Ir (Fm-3m), randomly placed F atoms on Ir sites, 2.9 per 100 lattice sites by GGA-PBEsol (remark: many defects may have changed form on relaxing; not fully relaxed) => closest F···F contact 2.17 angstrom, closest F···Ir contact 2.07 angstrom, closest Ir···Ir contact 2.58 angstrom